* ordered Zn0.5Cd0.5Sn0.5Ge0.5As2 in P1: r²SCAN+rVV10 (remark: doubtful: it includes the strain energy of another functional's geometry) alloy formation enthalpy from the P1 parent compounds ZnCdGe2As4 and ZnCdSn2As4 6.996 meV per atom